Computed values

gaseous TeBr4, name: tellurium tetrabromide
functional: binary-encounter-Bethe (BEB) theory on G0W0 levels//ωB97X-D3(BJ)
remark: not checked against measurements
10 eV total electron ionisation (EI) cross-section: 0.0718 Å²
12 eV total electron ionisation (EI) cross-section: 1.67 Å²
15 eV total electron ionisation (EI) cross-section: 5.62 Å²
20 eV total electron ionisation (EI) cross-section: 11.4 Å²
30 eV total electron ionisation (EI) cross-section: 18.2 Å²
50 eV total electron ionisation (EI) cross-section: 22.3 Å²

gaseous TeMe(SH), name: methyl(sulfanyl)tellurium
functional: binary-encounter-Bethe (BEB) theory on G0W0 levels//ωB97X-D3(BJ)
remark: not checked against measurements
10 eV total electron ionisation (EI) cross-section: 0.679 Å²
12 eV total electron ionisation (EI) cross-section: 1.82 Å²
15 eV total electron ionisation (EI) cross-section: 3.86 Å²
20 eV total electron ionisation (EI) cross-section: 7.10 Å²
30 eV total electron ionisation (EI) cross-section: 11.0 Å²
50 eV total electron ionisation (EI) cross-section: 13.3 Å²

gaseous NbPhCl4, name: tetrachloro(phenyl)niobium
functional: binary-encounter-Bethe (BEB) theory on G0W0 levels//ωB97X-D3(BJ)
remark: not checked against measurements
10 eV total electron ionisation (EI) cross-section: 0.153 Å²
12 eV total electron ionisation (EI) cross-section: 1.20 Å²
15 eV total electron ionisation (EI) cross-section: 5.21 Å²
20 eV total electron ionisation (EI) cross-section: 12.8 Å²
30 eV total electron ionisation (EI) cross-section: 23.1 Å²
50 eV total electron ionisation (EI) cross-section: 30.9 Å²

gaseous GaH3(NMe3), name: trihydrido(trimethylamine)gallium
functional: binary-encounter-Bethe (BEB) theory on G0W0 levels//ωB97X-D3(BJ)
remark: not checked against measurements
10 eV total electron ionisation (EI) cross-section: 0.00472 Å²
12 eV total electron ionisation (EI) cross-section: 0.773 Å²
15 eV total electron ionisation (EI) cross-section: 2.17 Å²
20 eV total electron ionisation (EI) cross-section: 5.59 Å²
30 eV total electron ionisation (EI) cross-section: 10.5 Å²
50 eV total electron ionisation (EI) cross-section: 14.6 Å²

gaseous Pt(OH)(hfac), name: (hexafluoroacetylacetonato)(hydroxo)platinum
functional: binary-encounter-Bethe (BEB) theory on Hartree-Fock orbitals with an ωB97M-V threshold
remark: not checked against measurements
10 eV total electron ionisation (EI) cross-section: 0.0758 Å²
12 eV total electron ionisation (EI) cross-section: 0.401 Å²
15 eV total electron ionisation (EI) cross-section: 1.46 Å²
20 eV total electron ionisation (EI) cross-section: 4.00 Å²
30 eV total electron ionisation (EI) cross-section: 10.3 Å²
50 eV total electron ionisation (EI) cross-section: 17.5 Å²

gaseous Rh(OH)2, name: dihydroxorhodium
functional: binary-encounter-Bethe (BEB) theory on G0W0 levels//ωB97X-D3(BJ)
remark: not checked against measurements
10 eV total electron ionisation (EI) cross-section: 0.0758 Å²
12 eV total electron ionisation (EI) cross-section: 0.603 Å²
15 eV total electron ionisation (EI) cross-section: 1.93 Å²
20 eV total electron ionisation (EI) cross-section: 4.12 Å²
30 eV total electron ionisation (EI) cross-section: 7.07 Å²
50 eV total electron ionisation (EI) cross-section: 9.65 Å²

gaseous SnMe3(NHMe), name: trimethyl(methylamido)tin
functional: binary-encounter-Bethe (BEB) theory on G0W0 levels//ωB97X-D3(BJ)
remark: not checked against measurements
10 eV total electron ionisation (EI) cross-section: 0.264 Å²
12 eV total electron ionisation (EI) cross-section: 1.15 Å²
15 eV total electron ionisation (EI) cross-section: 3.16 Å²
20 eV total electron ionisation (EI) cross-section: 7.94 Å²
30 eV total electron ionisation (EI) cross-section: 14.4 Å²
50 eV total electron ionisation (EI) cross-section: 19.2 Å²

gaseous MgCl(OtBu), name: (tert-butoxo)chloromagnesium
functional: binary-encounter-Bethe (BEB) theory on G0W0 levels//ωB97X-D3(BJ)
remark: not checked against measurements
10 eV total electron ionisation (EI) cross-section: 0.0227 Å²
12 eV total electron ionisation (EI) cross-section: 0.512 Å²
15 eV total electron ionisation (EI) cross-section: 2.75 Å²
20 eV total electron ionisation (EI) cross-section: 7.37 Å²
30 eV total electron ionisation (EI) cross-section: 13.7 Å²
50 eV total electron ionisation (EI) cross-section: 18.7 Å²

gaseous MoSCl2, name: dichlorosulfidomolybdenum
functional: binary-encounter-Bethe (BEB) theory on G0W0 levels//ωB97X-D3(BJ)
remark: not checked against measurements
10 eV total electron ionisation (EI) cross-section: 0.0671 Å²
12 eV total electron ionisation (EI) cross-section: 0.541 Å²
15 eV total electron ionisation (EI) cross-section: 2.94 Å²
20 eV total electron ionisation (EI) cross-section: 6.86 Å²
30 eV total electron ionisation (EI) cross-section: 11.7 Å²
50 eV total electron ionisation (EI) cross-section: 15.1 Å²

gaseous CoI3, name: cobalt triiodide
functional: binary-encounter-Bethe (BEB) theory on G0W0 levels//ωB97X-D3(BJ)
remark: not checked against measurements
10 eV total electron ionisation (EI) cross-section: 0.154 Å²
12 eV total electron ionisation (EI) cross-section: 2.17 Å²
15 eV total electron ionisation (EI) cross-section: 5.83 Å²
20 eV total electron ionisation (EI) cross-section: 10.4 Å²
30 eV total electron ionisation (EI) cross-section: 15.9 Å²
50 eV total electron ionisation (EI) cross-section: 19.1 Å²

gaseous Cu(OH), name: hydroxocopper
functional: binary-encounter-Bethe (BEB) theory on Hartree-Fock orbitals with an ωB97M-V threshold
remark: not checked against measurements
10 eV total electron ionisation (EI) cross-section: 0.0561 Å²

gaseous PCl2(hmds), name: (bis(trimethylsilyl)amino)dichlorophosphine
functional: binary-encounter-Bethe (BEB) theory on G0W0 levels//ωB97X-D3(BJ)
remark: not checked against measurements
10 eV total electron ionisation (EI) cross-section: 0.144 Å²
12 eV total electron ionisation (EI) cross-section: 1.25 Å²
15 eV total electron ionisation (EI) cross-section: 5.39 Å²
20 eV total electron ionisation (EI) cross-section: 14.7 Å²
30 eV total electron ionisation (EI) cross-section: 27.4 Å²
50 eV total electron ionisation (EI) cross-section: 36.9 Å²

gaseous MoCl2(CO)2, name: dicarbonyldichloromolybdenum
functional: binary-encounter-Bethe (BEB) theory on G0W0 levels//ωB97X-D3(BJ)
remark: not checked against measurements
10 eV total electron ionisation (EI) cross-section: 0.228 Å²
12 eV total electron ionisation (EI) cross-section: 0.780 Å²
15 eV total electron ionisation (EI) cross-section: 2.86 Å²
20 eV total electron ionisation (EI) cross-section: 6.69 Å²
30 eV total electron ionisation (EI) cross-section: 12.3 Å²
50 eV total electron ionisation (EI) cross-section: 16.8 Å²

gaseous RhI, name: rhodium monoiodide
functional: binary-encounter-Bethe (BEB) theory on G0W0 levels//ωB97X-D3(BJ)
remark: not checked against measurements
10 eV total electron ionisation (EI) cross-section: 0.744 Å²
12 eV total electron ionisation (EI) cross-section: 2.23 Å²
15 eV total electron ionisation (EI) cross-section: 4.57 Å²
20 eV total electron ionisation (EI) cross-section: 7.41 Å²
30 eV total electron ionisation (EI) cross-section: 10.7 Å²
50 eV total electron ionisation (EI) cross-section: 12.6 Å²

gaseous TiCl3(OPh), name: trichloro(phenoxo)titanium
functional: binary-encounter-Bethe (BEB) theory on G0W0 levels//ωB97X-D3(BJ)
remark: not checked against measurements
10 eV total electron ionisation (EI) cross-section: 0.147 Å²
12 eV total electron ionisation (EI) cross-section: 0.859 Å²
15 eV total electron ionisation (EI) cross-section: 4.09 Å²
20 eV total electron ionisation (EI) cross-section: 10.5 Å²
30 eV total electron ionisation (EI) cross-section: 19.5 Å²
50 eV total electron ionisation (EI) cross-section: 26.7 Å²

gaseous MoBr(CO), name: bromo(carbonyl)molybdenum
functional: binary-encounter-Bethe (BEB) theory on G0W0 levels//ωB97X-D3(BJ)
remark: not checked against measurements
10 eV total electron ionisation (EI) cross-section: 0.396 Å²
12 eV total electron ionisation (EI) cross-section: 1.74 Å²
15 eV total electron ionisation (EI) cross-section: 3.92 Å²
20 eV total electron ionisation (EI) cross-section: 6.85 Å²
30 eV total electron ionisation (EI) cross-section: 10.6 Å²
50 eV total electron ionisation (EI) cross-section: 13.2 Å²

gaseous PdMe2, name: dimethylpalladium
functional: binary-encounter-Bethe (BEB) theory on G0W0 levels//ωB97X-D3(BJ)
remark: not checked against measurements
10 eV total electron ionisation (EI) cross-section: 0.453 Å²
12 eV total electron ionisation (EI) cross-section: 1.41 Å²
15 eV total electron ionisation (EI) cross-section: 3.22 Å²
20 eV total electron ionisation (EI) cross-section: 6.38 Å²
30 eV total electron ionisation (EI) cross-section: 10.5 Å²
50 eV total electron ionisation (EI) cross-section: 13.6 Å²

gaseous VBr2, name: vanadium dibromide
functional: binary-encounter-Bethe (BEB) theory on G0W0 levels//ωB97X-D3(BJ)
remark: not checked against measurements
10 eV total electron ionisation (EI) cross-section: 0.0102 Å²
12 eV total electron ionisation (EI) cross-section: 0.695 Å²
15 eV total electron ionisation (EI) cross-section: 2.95 Å²
20 eV total electron ionisation (EI) cross-section: 5.97 Å²
30 eV total electron ionisation (EI) cross-section: 9.51 Å²
50 eV total electron ionisation (EI) cross-section: 11.9 Å²